Computed values

According to WC, SbAsSe (P4/nmm, #129) has a density of states N(E) averaged over approximately E<sub>F</sub> ± 0.2 eV of 0.344 states/eV per atom.
According to HSE06, RbBe4As3 (P4/mmm) (on the lattice of CsBe4As3) has a theoretical band-gap energy of 1.10 eV.
At the r2SCAN level, C40 TiSi2 (P6222) (+1.5% uniaxial strain along [1-100], other dimensions held) shows a theoretical band-gap energy of 0.00 eV. As measured, unstrained TiSi2 (ε) has a band gap of 0 eV (metallic, no gap).
According to PBEsol, BaMnOsO<sub>6</sub> (P312, #149) (magnetic moments in a 120° spiral) has a total magnetic moment per atom of 0.00 μB per atom.
At the PBEsol level, TaV<sub>2</sub>Mo<sub>3</sub> (I4/mmm, #139) shows a formation energy per atom of -0.11 eV per atom.
According to PET-OMat-S (machine-learned potential), TiPt<sub>7</sub> (I4/mmm, #139) (remark: without LO-TO splitting) has a maximum zone-center phonon frequency (no LO-TO splitting) of 210 1/cm.
According to PBEsol, NbCo4Pt (F-43m) has a longitudinal sound speed in the polycrystalline material of 5.521 km/s, a speed of sound (shear waves, polycrystal) of 2.925 km/s and a Debye temperature from elastic wave velocities of 425.2 K.
According to r2SCAN+rVV10, CaB2F8 (P-3m1) has a theoretical E<sub>g</sub>^dir of 8.688 eV.
At the BEEF-vdW level, LaInHgTe<sub>3</sub> (Cmcm, #63) shows a formation energy per atom of -0.74 eV per atom.
At the PBEsol level, TaTiCo<sub>6</sub> (Pmm2, #25) (+2% biaxial strain in (001), no Poisson relaxation) shows a nearest-neighbor distance averaged over all atoms of 2.472 angstrom, a distance from titanium to the closest atom in its first coordination shell of 2.524 angstrom and a largest Ti–ligand distance in the first coordination shell of 2.639 angstrom.
According to SCAN0, BaSrLuFeO6 (F-43m) has a largest single-site spin moment (m<sub>max</sub>) of 2.957 Bohr magnetons.
At the r2SCAN level, B19 TiAu (Pmma, #51) (uniaxial strain ∥ [010]: +1.5%) shows a total magnetic moment per atom of 0.58 μB per atom.